{"formula": "TiW3Si2", "sg": "Pmn21", "xc": "DFT-r2SCAN", "atomic volume [Å³/atom]": 14.9}
{"formula": "(ClO2F)2·HF", "sg": "P1", "xc": "DFT-HSE06", "calculated smallest direct gap [eV]": 4.84}